First-principles data

## amorphous phase of In-Ga-Zn-O with 5:1:6 cation stoichiometry, Ga atom (neighbours O at 1.85, 1.86 and 1.87 Å; H at 1.63 Å; nearest metal In at 3.02 Å; 1.63 Å from the defect) at an O vacancy holding one H (charge +1; as H on metal; the missing O was bonded to 1 In, 1 Ga and 1 Zn; nearest metals Zn at 1.8 Å, Ga at 2.0 Å, In at 2.7 Å, Zn at 3.3 Å and Zn at 3.4 Å)
r2SCAN meta-GGA results
remark: such values missed their lab check; a learned potential made the glass
NQCC C_Q for Ga-71: -13.5 MHz
EFG asymmetry parameter η: 0.62

## hydroxylated α-Al₂O₃(0001) slab carrying 15.3 bridging OH groups per square nanometer of surface, S atom (in CH3O3S, which has no bond to the surface; bonded to 3 O and C; accepting an H bond from O) of reacted MeSO3H (split into CH3O3S (with no bond to the surface) and H (on O)), 0.73 nm⁻² coverage
PBEsol ΔSCF on r2SCAN+rVV10 geometries results
remark: its lab check passed, but had no case like this; other products may be lower
S 2p3/2 binding energy (referenced to the vacuum level of the adsorbate-free surface, calibrated to one measured line): 172.06 eV

## wurtzite AlN, Mn_Al center, best-case growth conditions for incorporation, μ_Mn = -0.36 eV and μ_Al = -2.23 eV with the elemental standard states as zero
r2SCAN with HSE06 band edges results
remark: not checked against measurements
charge-state +2 formation energy (E_F at the VB maximum): -1.60 eV
charge-state +1 formation energy (E_F at the VB maximum): -0.41 eV
charge-state 0 formation energy (E_F at the VB maximum): 1.40 eV
charge-state -1 formation energy (E_F at the VB maximum): 4.09 eV
charge-state -2 formation energy (E_F at the VB maximum): 10.28 eV
defect formation energy E^f for a mid-gap Fermi level: 1.29 eV

## Ru (space group P63/mmc), free-standing 0.64 nm thick (0001) film, 3 atomic layers, with 7.9 O atoms/nm² adsorbed in an ordered layer on the top face, 300 K, current along [11-20]
r2SCAN meta-GGA results
remark: not checked against measurements
ballistic conductance per unit width G/W: 9.99 G₀/nm
Sharvin conductance per unit area: 1.21 ×10¹⁵ S/m²
ratio of ballistic conductance per cross-sectional area to that of the bulk: 0.830
conductivity ratio σ/σ_bulk assuming equal, constant relaxation times: 0.498
ballistic conductance relative to the clean film along the same crystal direction: 0.741

## amorphous phase of In-Ga-Zn-O with 2:1:3 cation stoichiometry, Ga atom (bonded to 4 O at 1.80 to 1.86 Å), undefected host, quenched structure no. 1
HSE06 on r2SCAN geometries results
remark: such values missed their lab check; a learned potential made the glass
NQCC C_Q for Ga-71: -11.2 MHz

## CoSi₂ (space group Fm-3m), CaF2-type, (110) biaxial tension, equal in-plane strains, zero out-of-plane normal stress
r2SCAN meta-GGA results
remark: past the first instability in r2SCAN
Si–Si distance for the most elongated neighbor pair under 14% biaxial strain: 3.475 Å
Si–Si distance for the most elongated neighbor pair under 14.5% biaxial strain: 3.517 Å
Si–Si distance for the most elongated neighbor pair under 15% biaxial strain: 3.558 Å
Si–Si distance for the most elongated neighbor pair under 16% biaxial strain: 3.639 Å

## layered perovskite Sr₃Ti₂O₇ (Ruddlesden-Popper) with 1 K in place of Sr and 1 Ta in place of Ti for every 2 formula units, lowest arrangement found, stress-free, space group Amm2, the ideal Ruddlesden-Popper cell's axes a ≤ b, single domain at 0 K and fixed strain
DFT (PBEsol) results
remark: the same calculation in r2SCAN+rVV10 missed its lab check; a very soft mode makes the permittivity uncertain along one axis; the cell is polar, so this may be a frozen ferroelectric's response; its symmetry isn't settled
average total (electronic + ionic) dielectric constant: 153
static dielectric tensor component ε_aa: 219
zero-frequency dielectric constant for E ∥ b: 219
ε_c(0): 22.3

## amorphous InGaZnO₄ bearing 6.9 OH groups per square nanometer, Si atom (bonded to 4 F, and to O of the surface) of intact adsorbed SiF4, 0.86 nm⁻² coverage
PBEsol ΔSCF on r2SCAN+rVV10 geometries results
remark: its lab check passed, but had no case like this; one small patch, and a learned potential made the glass; the surface is metastable, as it has a lower form; a bond of the surface opens
Si 2p3/2 binding energy (referenced to the vacuum level of the adsorbate-free surface, calibrated to one measured line): 108.26 eV

## ZrB₂ (space group P6/mmm), Moᵢ center
PBEsol on r2SCAN geometries results
remark: not checked against measurements; may not be converged with the cell's size; it pushes an atom of B off its site
Mo defect formation energy (reference: elemental bulk Mo): 12.23 eV

## amorphous SiO₂ surface bearing 4.1 OH groups per nm², reaction [C11H19O2]* + Ru(tmm)(CO)3 → [C11H19O2]Ru(tmm)(CO)2* + CO (Ru(tmm)(CO)3 = tricarbonyl(trimethylenemethane)ruthenium) at a full inhibitor layer of 2,2,6,6-tetramethyl-3,5-heptanedione (enol) (bound by Hthd + OH* → C11H19O2* + H2O; 1.4 per nm²), less one molecule per cell,, at a gas pressure of 10 Pa, in a 1.45 nm² simulation cell
transition-state theory on ωB97M-V//r2SCAN+rVV10 results
remark: not checked against measurements; from a constrained structure, not a true saddle; one patch of a glass that a learned potential made; the slab has a lower form; with estimated vibrations
log10 of the first-order rate constant for reaction of the adsorbed species, in s⁻¹, at 250 °C: -28.3

## the aqueous cleavage of the Si-H bond of SiH(SiH3)2-H (a cluster model of silicon) by OH⁻, 6 further explicit waters, etchant at 1 mol/L, associative path
ωB97M-V/C-PCM//B3LYP-D4 results
remark: this method missed its lab check; the change with temperature is unreliable
log10 of the Eyring rate constant per bond (s⁻¹) at 80 °C and 1 M etchant: 0.6

## W (space group Im-3m), Fe replacing W at the peak of the γ-surface path for a 1/2[1-11] displacement on (110)
r2SCAN meta-GGA results
m_Fe at the fault-plane nearest site: 2.71 μ_B
magnetic moment of Fe far from the fault: 2.72 μ_B

## gaseous Sc(SH)2, name: bis(sulfanyl)scandium
B2GP-PLYP-D3(BJ)//ωB97X-D3(BJ) results
remark: not checked against measurements
ionization energy without geometry relaxation: 7.08 eV
adiabatic ionization energy: 6.67 eV
electron affinity (vertical): 1.38 eV
adiabatic electron affinity: 1.47 eV
anion vertical electron detachment energy (VEDE): 1.49 eV

## gaseous ReMe⁻, sextet, anion of: methylrhenium
r2SCAN-D4//ωB97X-D3(BJ) results
remark: the quartet is spin-contaminated, so the true gap may differ much
relative electronic energy of the quartet state (sextet = 0): 0.30 eV

## amorphous In₂O₃, O atom (neighbours In at 2.10 Å (which has 5 O), In at 2.10 Å (5 O), In at 2.10 Å (5 O); 3.16 Å from the defect) at an O vacancy (charge +2; the missing O was bonded to 3 In; nearest metals In at 2.1 Å, In at 2.1 Å, In at 2.3 Å, In at 3.5 Å and In at 3.6 Å)
r2SCAN with half a core hole results
remark: such values missed their lab check; a learned potential made the glass; includes a lasting rearrangement of the glass
oxygen K-edge absorption threshold shift ΔE relative to the same atom in the absence of the defect: 0.10 eV
shift in the center of gravity of the O K-edge absorption relative to the same atom without the defect: 0.00 eV

## gas-phase reaction Rh(MeCp)(chd) → Rh(MeCp) + chd, chd: 1,3-cyclohexadiene
a collision-limit estimate on ωB97M-V//PBE0-D3(BJ) results
remark: not checked against measurements; unsure, as CCSD(T) disagrees
upper-bound log10 k(p→∞) at 200 °C, with k in s⁻¹: -13.5
upper-bound log10 k(p→∞) at 300 °C, with k in s⁻¹: -7.5
upper-bound log10 k(p→∞) at 400 °C, with k in s⁻¹: -3.3

## Pd2As (space group P-62m), r2SCAN structure
HSE06 hybrid DFT results
ballistic-limit conductance per cross-sectional area, current crossing the (0001) plane: 0.489 ×10¹⁵ S/m²
ballistic-limit conductance per cross-sectional area, current crossing the (10-10) plane: 0.514 ×10¹⁵ S/m²
ballistic-limit conductance per cross-sectional area, current crossing the (11-20) plane: 0.519 ×10¹⁵ S/m²
ballistic-limit conductance per cross-sectional area, current crossing the (10-11) plane: 0.490 ×10¹⁵ S/m²

## amorphous TiO2 with 4.1 OH per nm², reaction TiCl4 → TiCl3* + Cl*, 1.46 nm² cell, gas at 10 Pa
transition-state theory on ωB97M-V//r2SCAN+rVV10 results
remark: r2SCAN+rVV10 missed its lab check on sticking probabilities; one patch of a glass that a learned potential made; the adsorbed molecule has a nearly broken bond; with estimated vibrations
log10 of the first-order rate constant for reaction of the adsorbed species, in s⁻¹, at 250 °C: 8.4

## Re_W with an adjacent Se vacancy in freestanding single-layer 2H-WSe₂
r2SCAN+rVV10 results
remark: not checked against measurements
formation energy when neutral (from hcp Re, bcc W and solid Se): 3.71 eV

## amorphous phase of In-Ga-Zn-O with 1:1:2 cation stoichiometry, Zn atom (bonded to 5 O; 2.83 Å from the defect) at interstitial H (charge +1; as a hydroxyl; nearest metals In at 2.5 Å, In at 2.6 Å, Zn at 2.7 Å, In at 2.8 Å and Zn at 2.8 Å)
r2SCAN meta-GGA results
remark: not checked against measurements; a learned potential made the glass; without the cell's charged background, about 0.2 eV higher per unit of positive charge; with the core hole its sign may differ
Zn 1s XPS binding energy shift (initial-state approximation) referenced to the mean of all Zn sites in the defect-free film: 0.03 eV
initial-state ΔBE(Zn 1s) vs. the same atom without the defect: 0.23 eV

## first transition state in the aqueous cleavage of the Si-Cl bond of Si(OSiH3)2(OH)-Cl (a cluster model of SiO2 with leftover Cl) by water (helped by HF), 3 further explicit waters, etchant at 1 mol/L, associative path; at this point: Si-O forms and H transfer
ωB97M-V/SMD//B3LYP-D4 results
Si(central)–Cl(leaving) Wiberg index: 0.69
central Si atomic charge (IAO): 1.77 e
IAO partial charge of the leaving chlorine atom: -0.45 e
Wiberg index of the developing Si···O bond: 0.20

## gas-phase reaction Si(nPr)(OMe)3 + HF → Si(nPr)F(OMe)2 + MeOH
transition-state theory on PBE0-D3(BJ) results
remark: not checked against measurements; the barrier from the reactants' complex may be much higher
base-10 logarithm of the per-molecule reaction rate in s⁻¹ at 200 °C and p(co-reactant) = 100 Pa: -3.8
base-10 logarithm of the per-molecule reaction rate in s⁻¹ at 300 °C and p(co-reactant) = 100 Pa: -2.8
base-10 logarithm of the per-molecule reaction rate in s⁻¹ at 400 °C and p(co-reactant) = 100 Pa: -2.1

## CrO₂I₂ → CrO₂I + I (gas phase)
r2SCAN-D4//ωB97X-D3(BJ) results
remark: not checked against measurements; the double hybrid and the other functionals disagree
bond dissociation energy D_0: 2.21 eV

## a free-standing (100) film of 8 cation layers cut from rutile (P42/mnm) SnO2, bare
LDA on r2SCAN+rVV10 geometries results
remark: not checked against measurements
surface energy (mean of both faces): 1.54 J m⁻²
energy relative to bulk rutile (P42/mnm): 364.2 meV per cation
absolute vacuum-level difference between the two surfaces: 0.01 eV